Calculated properties

[r²SCAN+rVV10] Cs6NaPb5Br18 (space group P-1, no. 2), (012) surface plane: γ_surf = 0.2 J/m^2
[DFT (r2SCAN)] Ti2BP (space group P63/mmc), (20-23) surface: γ_surf = 1.9 J/m^2
[DFT (r2SCAN)] Ba2La2Cu2Ti2O11 (space group P4/mmm): net spin moment = 0.0 Bohr magnetons per atom
[DFT (r2SCAN)] SiO2 (space group P-1): modulus of rigidity (G) = 20 GPa, Young's modulus = 46 GPa; vs observed: SiO2 (amorphous, fused quartz): Young's modulus = 72.4 GPa; SiO2 (amorphous, vitreous): shear modulus = 31 GPa (298 K)